{"compound": "Ta2Mn2Ir3Rh", "space_group": "Fmmm", "method": "GGA-PBEsol", "remark": "doubtful: it relaxed to a cell whose proportions differ from the given one's by over 8%", "magnetic moment [μB per atom]": 0.48}
{"compound": "TiTa3Nb2C6", "space_group": "P3m1", "method": "GGA-PBEsol", "formation energy from the elements [eV atom⁻¹]": -0.72}